Simulation summary

surface reaction SiH4* → SiH3* + H* over CoSi(100) (Co/Si termination) at a Me-amd coverage of 3.2 per nm², 1.56 nm² cell, Me-amd: N,N'-dimethylacetamidinate by harmonic transition-state theory on r2SCAN+rVV10//rev-vdW-DF2 (remark: the same calculation in rev-vdW-DF2 missed its lab check on clean surfaces' barriers; the layer rearranges into a lower form than its reference; the layer has a lower arrangement that the search missed; the slab's lower magnetic state isn't used) -> log10 of the reverse rate coefficient in s⁻¹ per surface site at 300 °C, for unit coverages of the reacting species 7.5
reaction Ru(CH2CHCHCH2)(PhEt)* → Ru(CH2CHCHCH)(PhEt)* + H* on Ru(0001), PhEt: ethylbenzene by harmonic transition-state theory on r2SCAN+rVV10//rev-vdW-DF2 (remark: the same calculation in rev-vdW-DF2 missed its lab check on barriers) -> log10 of the reverse rate coefficient in s⁻¹ per surface site at 300 °C, for unit coverages of the reacting species 2.7
dissociation of adsorbed Si3H8 into adsorbed SiH3SiH2SiH2 and adsorbed H on Ni-terminated δ-Ni2Si(100), axes ordered b < a < c, at a CO precoverage of 5.7 nm⁻², slab area 1.05 × 10⁻¹⁴ cm² per cell by harmonic transition-state theory on rev-vdW-DF2 (remark: this method missed its lab check on clean surfaces' barriers; the layer rearranges into a higher form than its reference, and a lower one may exist) -> log10 of the reverse rate coefficient in s⁻¹ per surface site at 300 °C, for unit coverages of the reacting species 9.7, common logarithm of the reaction probability per surface collision from the gas phase at 300 °C, layer blocking not included 0.0
cyclo[CH(SiI2)CHCHCHCH]* → cyclo[CH(SiI)CHCHCHCH]* + I* on the Ni/Si-terminated NiSi(010) surface (axes b < a < c) by harmonic transition-state theory on optB88-vdW//rev-vdW-DF2 (remark: the same calculation in rev-vdW-DF2 missed its lab check on barriers) -> log10 of the reverse rate coefficient in s⁻¹ per surface site at 300 °C, for unit coverages of the reacting species 9.1
reaction Si2H6* → 2 SiH3* on Rh(111) precovered with 2.5 Me-amd per nm², 1.57 nm² cell, Me-amd: N,N'-dimethylacetamidinate by harmonic transition-state theory on rev-vdW-DF2 (remark: this method missed its lab check on clean surfaces' barriers; a bond is so stretched that an adsorbate may be little more than its pieces; the path may rise further; only an estimate, as no saddle converged; further bonds break past the saddle) -> log10 of the reverse rate coefficient in s⁻¹ per surface site at 300 °C, for unit coverages of the reacting species -26.6
SiH2I2* → SiHI2* + H* on CsCl-type RuSi(110), Ru/Si termination, 2.1 C(CH2)3 per nm² precoverage, 0.97 nm² cell, tmm: trimethylenemethane by harmonic transition-state theory on rev-vdW-DF2 (remark: this method missed its lab check on clean surfaces' barriers; the surface itself rearranges; the layer rearranges into a higher form than its reference, and a lower one may exist; the barrier may be too low, as DFT didn't follow the whole path) -> log10 of the reverse rate coefficient in s⁻¹ per surface site at 300 °C, for unit coverages of the reacting species 3.0, common logarithm of the reaction probability per surface collision from the gas phase at 300 °C, layer blocking not included 0.0
HI(ads) → H(ads) + I(ads) over Ir(111) at 2.9 nm⁻² CH2CHCH2 precoverage, slab area 1.03 × 10⁻¹⁴ cm² per cell by harmonic transition-state theory on r2SCAN+rVV10//rev-vdW-DF2 (remark: the same calculation in rev-vdW-DF2 missed its lab check on clean surfaces' barriers; no saddle, as the path falls straight to the products) -> log10 of the reverse rate coefficient in s⁻¹ per surface site at 300 °C, for unit coverages of the reacting species -3.4
Ta(CH3O)4(NH2)(ads) → Ta(CH3O)4(ads) + NH2(ads) on ε-TaN(10-11) (N termination) by harmonic transition-state theory on RPBE//rev-vdW-DF2 -> log10 of the reverse rate coefficient in s⁻¹ per surface site at 300 °C, for unit coverages of the reacting species -4.8
the reaction Cu(hfac)* → Cu* + hfac* on Al/Cu-terminated θ-CuAl2(101), hfac: hexafluoroacetylacetonate by harmonic transition-state theory on RPBE//rev-vdW-DF2 (remark: the surface itself rearranges; the saddle has no imaginary mode on a rigid slab; the barrier may be far too high, as the path may not begin at the reactant's lowest pose) -> log10 of the reverse rate coefficient in s⁻¹ per surface site at 300 °C, for unit coverages of the reacting species 13.1
the reaction Co(CO)3(NO)* → Co(CO)2(NO)* + CO* on Co/Si-terminated CoSi2(110) by harmonic transition-state theory on r2SCAN+rVV10//rev-vdW-DF2 (remark: the same calculation in rev-vdW-DF2 missed its lab check on barriers; the barrier may be far too high, as the path may not begin at the reactant's lowest pose; it probably has a faster way to split; the saddle is mainly another motion than the bond's breaking) -> log10 of the reverse rate coefficient in s⁻¹ per surface site at 300 °C, for unit coverages of the reacting species 1.8, common logarithm of the reaction probability per molecule striking the surface from the gas at 300 °C 0.0
reaction Ni(dmap)2* → Ni(dmap)* + dmap* on Al-terminated NiAl(100), dmap: 1-dimethylamino-2-propoxide by harmonic transition-state theory on RPBE//rev-vdW-DF2 -> log10 of the reverse rate coefficient in s⁻¹ per surface site at 300 °C, for unit coverages of the reacting species 3.2, common logarithm of the reaction probability per molecule striking the surface from the gas at 300 °C 0.0
the reaction CoCp(CO)* → Co(CO)* + (Cp)* on Co(0001) by harmonic transition-state theory on optB88-vdW//rev-vdW-DF2 (remark: the same calculation in rev-vdW-DF2 missed its lab check on barriers; a ligand is bound by another atom than usual; the saddle has no imaginary mode on a rigid slab; the barrier may be far too high, as the path may not begin at the reactant's lowest pose) -> log10 of the reverse rate coefficient in s⁻¹ per surface site at 300 °C, for unit coverages of the reacting species 10.4